Calculated properties

compound & symmetry & system & functional & theoretical VBM–CBM gap [eV] \\
\hline
O3-NaCoO₂ & R3̄m & +2.4% [11̄00] uniaxial strain & r2SCAN & 1.62 \\
Zr2CSi & Pmmn & - & PBE & 0.00 \\